NiO2Pt, slab cut parallel to the (11-20) plane, roughly 7 angstroms thick, using the ordered phase's crystallographic axes / HSE06 (remark: not the ground state) / calculated E_g: 0.00 eV
(100) Co3Mn4Ni surface (space group I4/mmm), 10.0-Å-thick slab / r2SCAN / average nearest-neighbor distance ⟨d_NN⟩: 2.460 Å / vertical distance between the film's topmost and bottommost nuclei: 8.239 Å / minimum interatomic distance: 2.434 Å
Fe2Ir3Zn (space group P4/mmm), (110) surface, 7.6 Å film / MVS / net spin moment: 1.43 μB/atom
MgCd4S5 (space group I-4m2) / PBEsol / conduction-band effective mass: 0.15 m0
(101) In4PtSc5 surface (space group P4/mmm), 9.6-Å-thick slab / HSE12s / work function: 3.54 eV
(11-20) CoNi3Ru2 surface (space group P3m1), 6.5-Å-thick slab / PBEsol / average nearest-neighbor distance ⟨d_NN⟩: 2.391 Å / vertical distance between the film's topmost and bottommost nuclei: 5.197 Å / minimum interatomic distance: 2.308 Å
InAlGa2P2Sb2 (space group P1) / PBEsol / bulk modulus B: 63 GPa
Ba4As (space group R-3m) / HSE06 / N(E) within ~0.4 eV of E_F: 0.867 states/eV per atom
BrCaO, Te_Br in a sheet, 1 in every 8 substituted / HISS / calculated maximum bandgap in the neighbourhood of the Fermi energy: 1.619 eV / calculated energy separation between the highest filled and lowest empty states: 1.241 eV / net spin magnetic moment per cell: 1 μ_B / highest spin magnetic moment among all atomic sites: 0.655 μ_B
Hf2Ge (space group I4/mcm), (101) surface, 8.2 Å film / HSE06 (remark: doubtful: it includes the strain energy of another functional's geometry) / specific surface energy: 2.18 J/m^2
AsAu4CsPRb (space group F222) / PBEsol / calculated E_g: 0.78 eV
plutonium monotelluride (space group Fm-3m), Y_Pu, 1 in every 16 substituted / PET-OMat-S (machine-learned potential) / substitution energy: -0.40 eV
(001) AuPt2Zn6 surface (space group C2/m), 15.7-Å-thick slab / PBEsol / N(E) within ~0.2 eV of E_F: 0.243 states/eV per atom
AsGeLa2Ni2 (space group P-6m2), Ce_La, 1 in every 8 substituted / HSE06 / N(E) within ~0.4 eV of E_F: 0.414 states/eV per atom
fluorite-type AuIn2, Be_In, 1 in every 16 substituted / PBEsol+U (remark: doubtful) / N(E) within ~0.4 eV of E_F: 0.303 states/eV per atom
Au2Ni4Si7, slab cut parallel to the (001) plane, ca. 8 Å thick, outermost nickel exchanged for palladium / TM / work function: 4.91 eV